Within r2SCAN meta-GGA, Ti-site Sc (site 1 of 3) in Ti5Ge (C2/m) (substitution level 1/30) is found to have an electronic DOS in a window of about ±0.4 eV centered on the Fermi energy of 1.127 states/eV per atom. Within MS-B86bl, Cu-site Rh in CaCu2O3 (Pmmn) (12.5% Rh-doped) is found to have an electronic DOS in a window of about ±0.4 eV centered on the Fermi energy of 0.376 states/eV per atom. Within HISS, the neutral O vacancy (site 6 of 8) in ordered Cd0.5Zn0.5Sn3O4 (Pm) (32-atom host supercell) is found to have an electronic DOS in a window of about ±0.4 eV centered on the Fermi energy of 0.080 states/eV per atom. A (001)-oriented surface of AgSbS2 (silver antimony disulfide) (P2/c) (film thickness 5.4 Å) was studied in SCAN, where its valence band maximum below the vacuum level equals 5.4 eV. Within GGA-PBEsol, In-site Cd in Au2In (Cmc21) (substitution level 1/12) (remark: doubtful) is found to have an energy of substitution of 0.1 eV. Within DFT-LDA, the ScPd2Cu(100) surface (I4/mmm) (film thickness 10.1 Å) is found to have a work function φ of 4.0 eV. The (110) surface of YAl (Pm-3m) (7.6 Å film) was studied in HSEsol (remark: doubtful: it includes the strain energy of another functional's geometry), where its specific surface energy equals 1.3 J/m2. Within r2SCAN+D3(BJ), a sheet of Sb4SeTe5 (P2/m) (2 layers) is found to have a valence band maximum below the vacuum level of 4.9 eV.